Computed values

[HSE06-D3(BJ)//r2SCAN+rVV10] β-ZrF4(-111) surface, reaction Zr(NMe2)3* + F* + Ga(NMe2)3(g) → Zr(NMe2)4* + GaF(NMe2)2(g) at a top Zr atom (originally bonded to 6 F), 1.80 nm² slab cell (remark: not checked against measurements; a state may be metastable): reaction energy of the ligand uptake step = 0.44 eV
[RPBE//r2SCAN+rVV10] InF3(01-12), reaction In* + en(g) → In(en)* (en = ethylenediamine) at a top In atom (originally bonded to 6 F), 1.17 nm² slab cell (remark: not checked against measurements): reaction energy of the ligand uptake step = -1.28 eV
[r2SCAN+rVV10] CoO(100) at zero adsorbate coverage, reaction Co(CF3COO)* + CF3COOH(g) → Co(CF3COO)2* + H* (on O) at a top Co atom (originally bonded to 5 O), 1.42 nm² slab cell (remark: not checked against measurements; includes a rearrangement of the surface): reaction energy of the ligand uptake step = -1.56 eV
[ωB97M-V//r2SCAN+rVV10] β-PbF2(111), reaction Pb(C2H5)* + F* + C2H6(g) → Pb(C2H5)2* + HF(g) at a top Pb atom (originally bonded to 7 F), 1.35 nm² cell (remark: not checked against measurements; a state may be metastable; includes a rearrangement of the surface; may include a rearrangement of the surface): reaction energy of the ligand uptake step = 2.43 eV